{"formula": "reaction Mo((CH3)3CN)2(N(CH3)2)2(NH)* → Mo((CH3)3CN)2(N(CH3)2)2* + NH* on Mo/N-terminated β-Mo2N(001)", "xc": "rev-vdW-DF2", "length of the breaking Mo-N bond in the transition state [Å]": 3.08, "ν_imag of the transition state (magnitude, slab frozen) [cm^-1]": 67, "Bader charge on the adsorbate in the transition state (net) [e]": -1.47, "ZPE correction to the forward barrier [eV]": -0.05}